Simulation summary

gaseous RuOF3, 10 Pa in 100 Pa of N2; unimolecular rate theory on ωB97M(2)//PBE0-D3(BJ) (remark: the same calculation in ωB97M-V missed its lab check on main-group rates; a ground state's spin is unsure); log10 of the upper-bound overall first-order rate of one-step unimolecular decomposition in s⁻¹ at 100 °C: -24.0; log10 of the upper-bound overall first-order rate of one-step unimolecular decomposition in s⁻¹ at 200 °C: -16.0; log10 of the upper-bound overall first-order rate of one-step unimolecular decomposition in s⁻¹ at 300 °C: -10.9; log10 of the upper-bound overall first-order rate of one-step unimolecular decomposition in s⁻¹ at 400 °C: -7.4; T(k_tot,upper = 0.01 s⁻¹) for one-step unimolecular decomposition: 660 °C